DFT results

Formula; Space group; Theory; Remark; Result
AgAsO5Zr; C2/c, No. 15; r²SCAN; has imaginary modes; "maximum imaginary frequency in the phonon spectrum (given as negative) -28 cm-1; highest lattice vibrational frequency 924 cm-1"
Ca2NbN3; C2/c; r²SCAN; has imaginary modes; "maximum imaginary frequency in the phonon spectrum (given as negative) -29 cm-1; highest lattice vibrational frequency 784 cm-1; highest LO phonon frequency at Γ 784 cm-1"
BiTeO4; C2/c; r²SCAN; has imaginary modes; maximum imaginary frequency in the phonon spectrum (given as negative) -614 cm-1
BiS4Ta; C2/m, No. 12; r2SCAN+rVV10; has imaginary modes; maximum imaginary frequency in the phonon spectrum (given as negative) -101 cm-1
KAlF4; P4/mbm; r²SCAN; has imaginary modes; "maximum imaginary frequency in the phonon spectrum (given as negative) -46 cm-1; highest lattice vibrational frequency 776 cm-1; highest LO phonon frequency at Γ 769 cm-1"
ordered In0.5Al0.5Te; I-42d, No. 122; r2SCAN+rVV10; has imaginary modes; "maximum imaginary frequency in the phonon spectrum (given as negative) -29 cm-1; highest lattice vibrational frequency 347 cm-1; highest LO phonon frequency at Γ 346 cm-1"
RbFeMo2O8; P-3m1; r2SCAN+U; has imaginary modes; "maximum imaginary frequency in the phonon spectrum (given as negative) -29 cm-1; highest lattice vibrational frequency 990 cm-1"
Ba3O5Sn; I4/mcm, No. 140; r²SCAN; has imaginary modes; "maximum imaginary frequency in the phonon spectrum (given as negative) -124 cm-1; highest lattice vibrational frequency 714 cm-1; highest LO phonon frequency at Γ 714 cm-1"
Ag2Cr3S8Ta; R-3m, No. 166; r²SCAN; has imaginary modes; maximum imaginary frequency in the phonon spectrum (given as negative) -19 cm-1
F6GaSb; C2/m, No. 12; r²SCAN; has imaginary modes; "maximum imaginary frequency in the phonon spectrum (given as negative) -96 cm-1; highest lattice vibrational frequency 595 cm-1"
BaGeO8S2; R-3m, No. 166; r²SCAN; has imaginary modes; "maximum imaginary frequency in the phonon spectrum (given as negative) -155 cm-1; highest lattice vibrational frequency 1226 cm-1; highest LO phonon frequency at Γ 1226 cm-1"
Al3HoO8Pb2; Pn-3m, No. 224; r²SCAN; has imaginary modes; "maximum imaginary frequency in the phonon spectrum (given as negative) -65 cm-1; highest lattice vibrational frequency 1012 cm-1"